Relaxed structures from a DFT study of these cases:
- a 2-atom Mg cluster on α-cristobalite SiO2(101) with 4.9 F per nm²
- a single Mg adatom on α-cristobalite SiO2(101) with 4.9 F per nm²
- a 3-atom Mg cluster on α-cristobalite SiO2(101) with 4.9 F per nm²
- a 4-atom Mg cluster on α-cristobalite SiO2(101) with 4.9 F per nm²
- a 5-atom Mg cluster on α-cristobalite SiO2(101) with 4.9 F per nm²
- a 6-atom Mg cluster on α-cristobalite SiO2(101) with 4.9 F per nm²

They can include metastable forms and reference structures, such as a clean host or a free molecule. Learned potentials proposed many of the starting structures, and made any amorphous part.

A slab (F8H8Mg3O56Si32), relaxed in PBEsol with the first 40 atoms held:
107
Lattice="12.8567 0 0 -2.0524 12.6918 0 0 0 26.7" pbc="T T F"
H 7.08 2.814 2
H 3.353 5.987 2
H -0.375 9.16 2
H 8.755 12.333 2
H 1.73 0.184 2.474
H 10.859 3.357 2.474
H 7.132 6.53 2.474
H 3.405 9.703 2.474
O 5.86 1.102 3.332
O 2.133 4.275 3.332
O 11.262 7.448 3.332
O 7.535 10.621 3.332
Si 6.589 2.542 3.355
Si 2.862 5.715 3.355
Si -0.866 8.888 3.355
Si 8.264 12.061 3.355
Si 2.254 0.294 3.843
O 9.267 0.518 3.774
Si 11.383 3.467 3.843
O 5.539 3.691 3.774
Si 7.656 6.64 3.843
O 1.812 6.864 3.774
Si 3.929 9.813 3.843
O 10.941 10.037 3.774
O 0 2.816 3.898
O 9.129 5.989 3.898
O 5.402 9.162 3.898
O 1.675 12.335 3.898
Si 5.232 0.017 4.345
O 2.383 1.84 4.29
Si 1.505 3.19 4.345
O 11.512 5.013 4.29
Si 10.634 6.363 4.345
O 7.785 8.186 4.29
Si 6.907 9.536 4.345
O 4.058 11.359 4.29
O 7.806 2.578 4.414
O 4.078 5.75 4.414
O 0.351 8.923 4.414
O 9.48 12.096 4.414
Si 9.106 1.718 4.858
O 10.414 2.675 4.883
Si 5.379 4.891 4.858
O 6.686 5.849 4.882
Si 1.652 8.064 4.858
O 2.959 9.022 4.883
Si 10.782 11.237 4.858
O -0.768 12.195 4.882
O 5.26 0.643 5.844
O 1.535 3.814 5.845
O 10.668 6.987 5.844
O 6.937 10.158 5.847
O 8.904 1.132 6.356
O 5.177 4.304 6.355
O 1.449 7.478 6.355
O 10.581 10.651 6.355
Si 4.717 0.391 7.349
Si 0.99 3.562 7.349
Si 10.12 6.732 7.347
O 0.241 2.126 7.377
O 9.367 5.298 7.373
O 5.639 8.473 7.382
Si 6.393 9.906 7.352
O 1.918 11.645 7.38
O 3.668 1.557 7.75
O -0.058 4.73 7.749
O 9.073 7.904 7.739
O 5.349 11.077 7.755
O 10.992 0.612 7.921
Si 9.524 1.292 7.85
O 7.263 3.783 7.922
Si 5.795 4.462 7.85
O 3.534 6.954 7.921
Si 2.066 7.636 7.851
O -0.189 10.131 7.921
Si -1.657 10.811 7.851
O 9.685 2.848 8.274
O 5.956 6.019 8.274
O 2.231 9.192 8.275
O -1.497 12.366 8.276
O 5.939 0.457 8.409
Si 12.496 1 8.367
O 2.208 3.623 8.415
Si 8.768 4.173 8.365
O 11.336 6.793 8.416
Si 5.037 7.343 8.367
O 7.611 9.963 8.419
Si 1.315 10.518 8.368
Si 3.508 2.755 8.83
Si -0.22 5.927 8.831
Si 8.916 9.097 8.825
Si 5.184 12.28 8.828
O 8.545 0.53 8.886
O 4.815 3.701 8.885
O 1.085 6.875 8.885
O 10.219 10.046 8.884
F 12.518 1.543 9.85
F 8.79 4.717 9.848
F 5.057 7.877 9.854
F 1.338 11.059 9.851
F 3.29 2.161 10.272
F -0.438 5.332 10.272
F 8.703 8.49 10.263
F 4.956 11.695 10.274
Mg 6.387 9.67 12.886
Mg 3.892 9.786 14.905
Mg 6.899 9.606 16.085

A slab (F8H8Mg3O56Si32), relaxed in rev-vdW-DF2 with the first 40 atoms held:
107
Lattice="12.8567 0 0 -2.0524 12.6918 0 0 0 26.7" pbc="T T F"
H 7.08 2.814 2
H 3.353 5.987 2
H -0.375 9.16 2
H 8.755 12.333 2
H 1.73 0.184 2.474
H 10.859 3.357 2.474
H 7.132 6.53 2.474
H 3.405 9.703 2.474
O 5.86 1.102 3.332
O 2.133 4.275 3.332
O 11.262 7.448 3.332
O 7.535 10.621 3.332
Si 6.589 2.542 3.355
Si 2.862 5.715 3.355
Si -0.866 8.888 3.355
Si 8.264 12.061 3.355
Si 2.254 0.294 3.843
O 9.267 0.518 3.774
Si 11.383 3.467 3.843
O 5.539 3.691 3.774
Si 7.656 6.64 3.843
O 1.812 6.864 3.774
Si 3.929 9.813 3.843
O 10.941 10.037 3.774
O 0 2.816 3.898
O 9.129 5.989 3.898
O 5.402 9.162 3.898
O 1.675 12.335 3.898
Si 5.232 0.017 4.345
O 2.383 1.84 4.29
Si 1.505 3.19 4.345
O 11.512 5.013 4.29
Si 10.634 6.363 4.345
O 7.785 8.186 4.29
Si 6.907 9.536 4.345
O 4.058 11.359 4.29
O 7.806 2.578 4.414
O 4.078 5.75 4.414
O 0.351 8.923 4.414
O 9.48 12.096 4.414
Si 9.105 1.715 4.865
O 10.415 2.675 4.892
Si 5.377 4.888 4.864
O 6.688 5.848 4.892
Si 1.65 8.061 4.864
O 2.961 9.021 4.893
Si 10.779 11.234 4.865
O -0.766 12.193 4.892
O 5.259 0.655 5.843
O 1.535 3.828 5.844
O 10.669 6.997 5.844
O 6.935 10.17 5.846
O 8.893 1.114 6.358
O 5.164 4.286 6.357
O 1.438 7.458 6.357
O 10.566 10.634 6.359
Si 4.692 0.381 7.339
O 0.235 2.098 7.33
Si 0.967 3.55 7.339
O 9.352 5.279 7.334
Si 10.096 6.724 7.337
O 5.625 8.449 7.34
Si 6.369 9.895 7.343
O 1.906 11.621 7.34
O 3.628 1.538 7.743
O -0.099 4.706 7.744
O 9.034 7.888 7.727
O 5.309 11.056 7.751
O 10.986 0.583 7.922
Si 9.516 1.267 7.856
O 7.255 3.751 7.923
Si 5.785 4.436 7.856
O 3.526 6.921 7.927
Si 2.056 7.608 7.857
O -0.197 10.099 7.92
Si -1.669 10.783 7.859
Si 12.497 0.985 8.349
O 9.687 2.829 8.274
Si 8.766 4.157 8.347
O 5.957 5.998 8.275
Si 5.037 7.326 8.349
O 2.23 9.169 8.276
Si 1.313 10.501 8.348
O -1.498 12.343 8.283
O 5.904 0.443 8.418
O 2.175 3.61 8.422
O 11.301 6.777 8.425
O 7.577 9.945 8.428
Si 3.477 2.736 8.833
Si -0.252 5.905 8.834
Si 8.884 9.075 8.83
Si 5.153 12.261 8.83
O 8.521 0.51 8.886
O 4.795 3.674 8.886
O 1.062 6.848 8.885
O 10.202 10.012 8.887
F 12.54 1.579 9.819
F 8.798 4.733 9.824
F 5.074 7.898 9.828
F 1.346 11.073 9.826
F 3.259 2.129 10.275
F -0.47 5.3 10.277
F 8.673 8.436 10.261
F 4.921 11.665 10.277
Mg 8.363 12.1 12.204
Mg 6.406 9.482 12.925
Mg 7.235 11.761 15.277

A slab (F8H8Mg4O56Si32), relaxed in r2SCAN+rVV10 with the first 40 atoms held:
108
Lattice="12.8567 0 0 -2.0524 12.6918 0 0 0 26.7" pbc="T T F"
H 7.08 2.814 2
H 3.353 5.987 2
H -0.375 9.16 2
H 8.755 12.333 2
H 1.73 0.184 2.474
H 10.859 3.357 2.474
H 7.132 6.53 2.474
H 3.405 9.703 2.474
O 5.86 1.102 3.332
O 2.133 4.275 3.332
O 11.262 7.448 3.332
O 7.535 10.621 3.332
Si 6.589 2.542 3.355
Si 2.862 5.715 3.355
Si -0.866 8.888 3.355
Si 8.264 12.061 3.355
Si 2.254 0.294 3.843
O 9.267 0.518 3.774
Si 11.383 3.467 3.843
O 5.539 3.691 3.774
Si 7.656 6.64 3.843
O 1.812 6.864 3.774
Si 3.929 9.813 3.843
O 10.941 10.037 3.774
O 0 2.816 3.898
O 9.129 5.989 3.898
O 5.402 9.162 3.898
O 1.675 12.335 3.898
Si 5.232 0.017 4.345
O 2.383 1.84 4.29
Si 1.505 3.19 4.345
O 11.512 5.013 4.29
Si 10.634 6.363 4.345
O 7.785 8.186 4.29
Si 6.907 9.536 4.345
O 4.058 11.359 4.29
O 7.806 2.578 4.414
O 4.078 5.75 4.414
O 0.351 8.923 4.414
O 9.48 12.096 4.414
Si 9.103 1.718 4.847
Si 5.377 4.892 4.845
Si 1.649 8.065 4.847
Si 10.778 11.238 4.846
O 10.408 2.673 4.866
O 6.68 5.847 4.866
O 2.953 9.019 4.866
O -0.774 12.192 4.866
O 5.263 0.644 5.833
O 1.531 3.819 5.833
O 10.665 6.995 5.832
O 6.94 10.174 5.83
O 8.9 1.126 6.332
O 5.177 4.298 6.331
O 1.451 7.472 6.333
O 10.576 10.641 6.331
Si 4.706 0.373 7.323
O 0.238 2.111 7.325
Si 0.98 3.546 7.325
O 9.378 5.276 7.311
Si 10.113 6.715 7.321
O 5.643 8.453 7.29
Si 6.381 9.893 7.316
O 1.907 11.632 7.32
O 3.662 1.533 7.725
O -0.064 4.705 7.736
O 9.064 7.868 7.735
O 5.333 11.043 7.734
Si 9.51 1.274 7.824
Si 5.788 4.447 7.82
Si 2.057 7.628 7.825
Si -1.672 10.794 7.822
O 10.982 0.617 7.884
O 7.261 3.796 7.885
O 3.53 6.971 7.894
O -0.202 10.134 7.89
O 9.656 2.828 8.242
O 5.931 6.004 8.235
O 2.202 9.182 8.237
O -1.528 12.348 8.236
Si 12.489 0.992 8.311
Si 8.77 4.166 8.307
Si 5.044 7.342 8.287
Si 1.305 10.515 8.311
O 5.921 0.408 8.384
O 2.197 3.586 8.382
O 11.326 6.759 8.384
O 7.592 9.921 8.382
O 8.53 0.494 8.833
Si 3.497 2.732 8.795
O 4.801 3.673 8.828
Si -0.227 5.909 8.8
O 1.073 6.854 8.835
Si 8.898 9.076 8.794
O 10.198 10.021 8.832
Si 5.171 12.25 8.799
F 5.111 7.932 9.748
F 12.52 1.551 9.779
F 8.817 4.753 9.766
F 1.336 11.081 9.777
F 3.283 2.128 10.225
F -0.437 5.324 10.237
F 8.686 8.489 10.233
F 4.966 11.653 10.233
Mg 3.469 5.608 12.138
Mg 6.279 3.623 12.194
Mg 3.431 8.912 12.638
Mg 6.149 6.945 12.968

A slab (F8H8Mg4O56Si32), relaxed in r2SCAN+rVV10 with the first 40 atoms held:
108
Lattice="12.8567 0 0 -2.0524 12.6918 0 0 0 26.7" pbc="T T F"
H 7.08 2.814 2
H 3.353 5.987 2
H -0.375 9.16 2
H 8.755 12.333 2
H 1.73 0.184 2.474
H 10.859 3.357 2.474
H 7.132 6.53 2.474
H 3.405 9.703 2.474
O 5.86 1.102 3.332
O 2.133 4.275 3.332
O 11.262 7.448 3.332
O 7.535 10.621 3.332
Si 6.589 2.542 3.355
Si 2.862 5.715 3.355
Si -0.866 8.888 3.355
Si 8.264 12.061 3.355
Si 2.254 0.294 3.843
O 9.267 0.518 3.774
Si 11.383 3.467 3.843
O 5.539 3.691 3.774
Si 7.656 6.64 3.843
O 1.812 6.864 3.774
Si 3.929 9.813 3.843
O 10.941 10.037 3.774
O 0 2.816 3.898
O 9.129 5.989 3.898
O 5.402 9.162 3.898
O 1.675 12.335 3.898
Si 5.232 0.017 4.345
O 2.383 1.84 4.29
Si 1.505 3.19 4.345
O 11.512 5.013 4.29
Si 10.634 6.363 4.345
O 7.785 8.186 4.29
Si 6.907 9.536 4.345
O 4.058 11.359 4.29
O 7.806 2.578 4.414
O 4.078 5.75 4.414
O 0.351 8.923 4.414
O 9.48 12.096 4.414
Si 9.104 1.718 4.846
Si 5.376 4.891 4.847
Si 1.65 8.065 4.846
Si 10.778 11.237 4.846
O 10.408 2.673 4.867
O 6.68 5.847 4.867
O 2.953 9.02 4.867
O -0.774 12.192 4.867
O 5.263 0.646 5.834
O 1.533 3.82 5.833
O 10.664 6.994 5.833
O 6.947 10.177 5.828
O 8.9 1.124 6.331
O 5.174 4.299 6.333
O 1.451 7.473 6.333
O 10.573 10.642 6.331
Si 4.704 0.378 7.323
O 0.239 2.116 7.331
Si 0.983 3.551 7.326
O 9.373 5.283 7.324
Si 10.111 6.72 7.324
O 5.645 8.452 7.279
Si 6.383 9.891 7.311
O 1.902 11.638 7.321
O 3.665 1.54 7.731
O -0.062 4.71 7.735
O 9.063 7.876 7.732
O 5.333 11.044 7.723
Si 9.513 1.277 7.821
Si 5.788 4.452 7.823
Si 2.059 7.631 7.825
Si -1.674 10.797 7.821
O 10.984 0.615 7.887
O 7.259 3.792 7.887
O 3.531 6.974 7.894
O -0.205 10.132 7.89
O 9.658 2.829 8.239
O 5.934 6.01 8.232
O 2.206 9.188 8.234
O -1.523 12.351 8.234
Si 12.491 0.993 8.312
Si 8.766 4.165 8.312
Si 5.046 7.346 8.286
Si 1.302 10.515 8.306
O 5.919 0.406 8.387
O 2.2 3.594 8.383
O 11.324 6.766 8.386
O 7.587 9.925 8.384
O 8.529 0.499 8.831
Si 3.502 2.743 8.801
O 4.811 3.675 8.838
Si -0.228 5.915 8.799
O 1.07 6.863 8.834
Si 8.897 9.081 8.795
O 10.195 10.029 8.835
Si 5.175 12.249 8.786
F 5.116 7.958 9.737
F 12.521 1.547 9.783
F 8.8 4.729 9.779
F 1.334 11.08 9.775
F 3.286 2.134 10.229
F -0.442 5.325 10.234
F 8.686 8.493 10.233
F 4.971 11.648 10.222
Mg 3.187 5.907 11.958
Mg 3.283 9.05 12.673
Mg 2.649 12.278 12.925
Mg 5.903 7.226 13.036

A slab (F8H8Mg4O56Si32), relaxed in r2SCAN+rVV10 with the first 40 atoms held:
108
Lattice="12.8567 0 0 -2.0524 12.6918 0 0 0 26.7" pbc="T T F"
H 7.08 2.814 2
H 3.353 5.987 2
H -0.375 9.16 2
H 8.755 12.333 2
H 1.73 0.184 2.474
H 10.859 3.357 2.474
H 7.132 6.53 2.474
H 3.405 9.703 2.474
O 5.86 1.102 3.332
O 2.133 4.275 3.332
O 11.262 7.448 3.332
O 7.535 10.621 3.332
Si 6.589 2.542 3.355
Si 2.862 5.715 3.355
Si -0.866 8.888 3.355
Si 8.264 12.061 3.355
Si 2.254 0.294 3.843
O 9.267 0.518 3.774
Si 11.383 3.467 3.843
O 5.539 3.691 3.774
Si 7.656 6.64 3.843
O 1.812 6.864 3.774
Si 3.929 9.813 3.843
O 10.941 10.037 3.774
O 0 2.816 3.898
O 9.129 5.989 3.898
O 5.402 9.162 3.898
O 1.675 12.335 3.898
Si 5.232 0.017 4.345
O 2.383 1.84 4.29
Si 1.505 3.19 4.345
O 11.512 5.013 4.29
Si 10.634 6.363 4.345
O 7.785 8.186 4.29
Si 6.907 9.536 4.345
O 4.058 11.359 4.29
O 7.806 2.578 4.414
O 4.078 5.75 4.414
O 0.351 8.923 4.414
O 9.48 12.096 4.414
Si 9.105 1.719 4.848
Si 5.376 4.891 4.846
Si 1.649 8.064 4.846
Si 10.778 11.237 4.846
O 10.409 2.675 4.867
O 6.68 5.847 4.867
O 2.953 9.02 4.867
O -0.774 12.193 4.867
O 5.259 0.647 5.833
O 1.539 3.826 5.831
O 10.667 7 5.831
O 6.941 10.166 5.833
O 8.909 1.13 6.336
O 5.171 4.297 6.332
O 1.446 7.469 6.332
O 10.573 10.642 6.331
Si 4.706 0.375 7.324
O 0.248 2.11 7.309
Si 0.985 3.548 7.32
O 9.37 5.282 7.3
Si 10.108 6.72 7.319
O 5.641 8.457 7.321
Si 6.382 9.893 7.321
O 1.911 11.632 7.326
O 3.662 1.534 7.737
O -0.066 4.7 7.733
O 9.064 7.876 7.736
O 5.334 11.051 7.721
Si 9.515 1.285 7.83
Si 5.785 4.452 7.821
Si 2.058 7.623 7.821
Si -1.669 10.794 7.819
O 10.989 0.63 7.907
O 7.255 3.791 7.886
O 3.528 6.961 7.89
O -0.2 10.13 7.887
O 9.656 2.84 8.245
O 5.933 6.007 8.236
O 2.205 9.177 8.236
O -1.519 12.349 8.232
Si 12.504 0.995 8.304
Si 8.762 4.175 8.302
Si 5.036 7.339 8.309
Si 1.307 10.509 8.31
O 5.921 0.418 8.385
O 2.196 3.591 8.385
O 11.322 6.755 8.384
O 7.595 9.935 8.385
O 8.53 0.498 8.83
Si 3.501 2.74 8.799
O 4.804 3.682 8.839
Si -0.228 5.908 8.793
O 1.074 6.851 8.835
Si 8.9 9.084 8.796
O 10.204 10.026 8.835
Si 5.172 12.255 8.787
F 12.576 1.572 9.769
F 8.798 4.779 9.754
F 5.072 7.903 9.777
F 1.338 11.07 9.778
F 3.288 2.154 10.236
F -0.436 5.315 10.23
F 8.688 8.498 10.234
F 4.958 11.644 10.218
Mg 10.783 2.419 12.406
Mg 7.766 2.778 12.636
Mg 6.917 12.678 12.745
Mg 9.379 1.911 15.058

A slab (F8H8Mg4O56Si32), relaxed in r2SCAN+rVV10 with the first 40 atoms held:
108
Lattice="12.8567 0 0 -2.0524 12.6918 0 0 0 26.7" pbc="T T F"
H 7.08 2.814 2
H 3.353 5.987 2
H -0.375 9.16 2
H 8.755 12.333 2
H 1.73 0.184 2.474
H 10.859 3.357 2.474
H 7.132 6.53 2.474
H 3.405 9.703 2.474
O 5.86 1.102 3.332
O 2.133 4.275 3.332
O 11.262 7.448 3.332
O 7.535 10.621 3.332
Si 6.589 2.542 3.355
Si 2.862 5.715 3.355
Si -0.866 8.888 3.355
Si 8.264 12.061 3.355
Si 2.254 0.294 3.843
O 9.267 0.518 3.774
Si 11.383 3.467 3.843
O 5.539 3.691 3.774
Si 7.656 6.64 3.843
O 1.812 6.864 3.774
Si 3.929 9.813 3.843
O 10.941 10.037 3.774
O 0 2.816 3.898
O 9.129 5.989 3.898
O 5.402 9.162 3.898
O 1.675 12.335 3.898
Si 5.232 0.017 4.345
O 2.383 1.84 4.29
Si 1.505 3.19 4.345
O 11.512 5.013 4.29
Si 10.634 6.363 4.345
O 7.785 8.186 4.29
Si 6.907 9.536 4.345
O 4.058 11.359 4.29
O 7.806 2.578 4.414
O 4.078 5.75 4.414
O 0.351 8.923 4.414
O 9.48 12.096 4.414
Si 9.104 1.719 4.845
Si 5.376 4.892 4.846
Si 1.65 8.065 4.846
Si 10.778 11.238 4.845
O 10.408 2.673 4.867
O 6.681 5.846 4.865
O 2.953 9.021 4.865
O -0.775 12.193 4.866
O 5.261 0.641 5.835
O 1.534 3.816 5.836
O 10.662 6.988 5.835
O 6.943 10.175 5.83
O 8.898 1.126 6.33
O 5.171 4.304 6.332
O 1.452 7.473 6.332
O 10.574 10.645 6.33
Si 4.693 0.365 7.32
O 0.221 2.106 7.311
Si 0.969 3.539 7.321
O 9.358 5.271 7.311
Si 10.096 6.709 7.32
O 5.625 8.442 7.257
Si 6.367 9.878 7.307
O 1.883 11.63 7.312
O 3.655 1.532 7.721
O -0.075 4.7 7.727
O 9.05 7.866 7.726
O 5.318 11.031 7.723
Si 9.496 1.273 7.826
Si 5.772 4.457 7.827
Si 2.048 7.629 7.829
Si -1.689 10.796 7.827
O 10.967 0.615 7.903
O 7.241 3.794 7.902
O 3.519 6.973 7.915
O -0.221 10.133 7.913
O 5.919 6.011 8.244
O 2.188 9.184 8.24
O -1.542 12.35 8.245
Si 12.477 0.995 8.31
O 9.636 2.825 8.251
Si 8.751 4.165 8.312
Si 5.035 7.353 8.291
Si 1.291 10.515 8.313
O 5.9 0.389 8.39
O 2.176 3.57 8.393
O 11.302 6.745 8.39
O 7.563 9.902 8.389
O 8.509 0.489 8.826
Si 3.49 2.729 8.793
O 4.787 3.676 8.831
Si -0.241 5.905 8.79
O 1.05 6.858 8.826
Si 8.879 9.067 8.793
O 10.17 10.026 8.828
Si 5.157 12.234 8.79
F 5.131 7.992 9.726
F 12.523 1.571 9.772
F 8.797 4.745 9.773
F 1.343 11.088 9.777
F 3.287 2.12 10.224
F -0.448 5.307 10.226
F 8.686 8.475 10.23
F 4.958 11.638 10.225
Mg 2.366 5.031 12.263
Mg 3.031 7.982 12.614
Mg 5.225 5.896 12.808
Mg 3.111 6.081 14.974

A slab (F8H8Mg4O56Si32), relaxed in r2SCAN+rVV10 with the first 40 atoms held:
108
Lattice="12.8567 0 0 -2.0524 12.6918 0 0 0 26.7" pbc="T T F"
H 7.08 2.814 2
H 3.353 5.987 2
H -0.375 9.16 2
H 8.755 12.333 2
H 1.73 0.184 2.474
H 10.859 3.357 2.474
H 7.132 6.53 2.474
H 3.405 9.703 2.474
O 5.86 1.102 3.332
O 2.133 4.275 3.332
O 11.262 7.448 3.332
O 7.535 10.621 3.332
Si 6.589 2.542 3.355
Si 2.862 5.715 3.355
Si -0.866 8.888 3.355
Si 8.264 12.061 3.355
Si 2.254 0.294 3.843
O 9.267 0.518 3.774
Si 11.383 3.467 3.843
O 5.539 3.691 3.774
Si 7.656 6.64 3.843
O 1.812 6.864 3.774
Si 3.929 9.813 3.843
O 10.941 10.037 3.774
O 0 2.816 3.898
O 9.129 5.989 3.898
O 5.402 9.162 3.898
O 1.675 12.335 3.898
Si 5.232 0.017 4.345
O 2.383 1.84 4.29
Si 1.505 3.19 4.345
O 11.512 5.013 4.29
Si 10.634 6.363 4.345
O 7.785 8.186 4.29
Si 6.907 9.536 4.345
O 4.058 11.359 4.29
O 7.806 2.578 4.414
O 4.078 5.75 4.414
O 0.351 8.923 4.414
O 9.48 12.096 4.414
Si 9.104 1.719 4.845
Si 5.376 4.891 4.846
Si 1.649 8.065 4.846
Si 10.778 11.238 4.845
O 10.408 2.673 4.866
O 6.68 5.846 4.865
O 2.953 9.02 4.865
O -0.774 12.192 4.866
O 5.262 0.644 5.835
O 1.531 3.818 5.834
O 10.662 6.992 5.833
O 6.945 10.175 5.829
O 8.9 1.125 6.33
O 5.174 4.3 6.333
O 1.451 7.474 6.332
O 10.573 10.643 6.33
Si 4.701 0.374 7.323
O 0.236 2.113 7.327
Si 0.98 3.548 7.326
O 9.371 5.279 7.321
Si 10.109 6.716 7.323
O 5.642 8.449 7.275
Si 6.38 9.887 7.31
O 1.898 11.635 7.317
O 3.663 1.537 7.73
O -0.064 4.707 7.734
O 9.061 7.873 7.731
O 5.33 11.04 7.722
Si 9.509 1.275 7.821
Si 5.785 4.451 7.824
Si 2.055 7.631 7.825
Si -1.678 10.796 7.822
O 10.981 0.616 7.888
O 7.256 3.793 7.887
O 3.529 6.975 7.894
O -0.208 10.132 7.891
O 9.652 2.827 8.241
O 5.929 6.008 8.234
O 2.201 9.187 8.234
O -1.528 12.35 8.235
Si 12.488 0.993 8.312
Si 8.763 4.165 8.312
Si 5.043 7.346 8.285
Si 1.298 10.515 8.305
O 5.915 0.4 8.387
O 2.197 3.588 8.383
O 11.322 6.76 8.385
O 7.583 9.919 8.384
O 8.524 0.495 8.828
Si 3.499 2.739 8.801
O 4.807 3.672 8.835
Si -0.23 5.911 8.799
O 1.066 6.861 8.831
Si 8.893 9.076 8.795
O 10.19 10.026 8.832
Si 5.171 12.244 8.787
F 5.114 7.962 9.734
F 12.52 1.55 9.781
F 8.8 4.731 9.777
F 1.333 11.083 9.773
F 3.286 2.129 10.229
F -0.444 5.321 10.234
F 8.686 8.489 10.233
F 4.97 11.643 10.223
Mg 3.186 5.888 11.966
Mg 3.305 9.011 12.701
Mg 5.908 7.175 13.03
Mg 2.644 12.23 12.951

A slab (F8H8Mg4O56Si32), relaxed in r2SCAN+rVV10 with the first 40 atoms held:
108
Lattice="12.8567 0 0 -2.0524 12.6918 0 0 0 26.7" pbc="T T F"
H 7.08 2.814 2
H 3.353 5.987 2
H -0.375 9.16 2
H 8.755 12.333 2
H 1.73 0.184 2.474
H 10.859 3.357 2.474
H 7.132 6.53 2.474
H 3.405 9.703 2.474
O 5.86 1.102 3.332
O 2.133 4.275 3.332
O 11.262 7.448 3.332
O 7.535 10.621 3.332
Si 6.589 2.542 3.355
Si 2.862 5.715 3.355
Si -0.866 8.888 3.355
Si 8.264 12.061 3.355
Si 2.254 0.294 3.843
O 9.267 0.518 3.774
Si 11.383 3.467 3.843
O 5.539 3.691 3.774
Si 7.656 6.64 3.843
O 1.812 6.864 3.774
Si 3.929 9.813 3.843
O 10.941 10.037 3.774
O 0 2.816 3.898
O 9.129 5.989 3.898
O 5.402 9.162 3.898
O 1.675 12.335 3.898
Si 5.232 0.017 4.345
O 2.383 1.84 4.29
Si 1.505 3.19 4.345
O 11.512 5.013 4.29
Si 10.634 6.363 4.345
O 7.785 8.186 4.29
Si 6.907 9.536 4.345
O 4.058 11.359 4.29
O 7.806 2.578 4.414
O 4.078 5.75 4.414
O 0.351 8.923 4.414
O 9.48 12.096 4.414
Si 9.103 1.719 4.846
Si 5.377 4.892 4.847
Si 1.649 8.065 4.846
Si 10.778 11.238 4.845
O 10.408 2.672 4.866
O 6.68 5.847 4.865
O 2.953 9.019 4.866
O -0.774 12.192 4.866
O 5.261 0.645 5.834
O 1.532 3.817 5.834
O 10.67 7.004 5.828
O 6.936 10.162 5.834
O 8.9 1.129 6.333
O 5.179 4.3 6.333
O 1.447 7.471 6.331
O 10.575 10.644 6.331
Si 4.706 0.372 7.323
O 0.241 2.105 7.325
Si 0.977 3.544 7.323
O 9.372 5.272 7.27
Si 10.105 6.713 7.31
O 5.628 8.46 7.323
Si 6.377 9.892 7.323
O 1.908 11.63 7.32
O 3.66 1.53 7.73
O -0.07 4.7 7.731
O 9.054 7.864 7.727
O 5.337 11.055 7.725
Si 9.508 1.281 7.824
Si 5.787 4.455 7.826
Si 2.051 7.623 7.824
Si -1.676 10.792 7.823
O 10.979 0.62 7.888
O 7.259 3.801 7.895
O 3.521 6.962 7.896
O -0.203 10.136 7.89
O 9.656 2.836 8.239
O 5.926 6.01 8.238
O 2.197 9.178 8.239
O -1.534 12.345 8.244
Si 12.486 0.99 8.313
Si 8.772 4.177 8.291
Si 5.029 7.341 8.313
Si 1.305 10.512 8.309
O 5.918 0.409 8.388
O 2.192 3.587 8.383
O 11.311 6.747 8.381
O 7.592 9.924 8.384
O 8.529 0.499 8.833
Si 3.497 2.737 8.79
O 4.796 3.68 8.83
Si -0.237 5.904 8.795
O 1.061 6.852 8.831
Si 8.895 9.069 8.791
O 10.198 10.01 8.829
Si 5.173 12.253 8.798
F 8.85 4.805 9.732
F 12.521 1.554 9.78
F 5.067 7.905 9.78
F 1.34 11.08 9.776
F 3.278 2.142 10.226
F -0.443 5.315 10.231
F 8.687 8.478 10.228
F 4.964 11.638 10.224
Mg 5.791 1.776 12.44
Mg 8.812 2.16 12.572
Mg 6.967 4.583 12.629
Mg 7.094 2.699 15.011
